Computed values

3C-SiC, substitutional Hf impurity at the Si site, with 1 × 10²⁰ cm⁻³ of charge-neutral defects by r²SCAN + T-matrix and Boltzmann transport (remark: this method missed its lab check) => mean phonon-defect scattering rate from the mass change alone (2 THz) 2.9 ns⁻¹, mean phonon-defect scattering rate from the mass change alone (3 THz) 34 ns⁻¹, mean phonon-defect scattering rate from the mass change alone (4 THz) 530 ns⁻¹, mean phonon-defect scattering rate from the mass change alone (6 THz) 150 ns⁻¹, mean phonon-defect scattering rate from the mass change alone (8 THz) 66 ns⁻¹, mean phonon-defect scattering rate from the mass change alone (12 THz) 62 ns⁻¹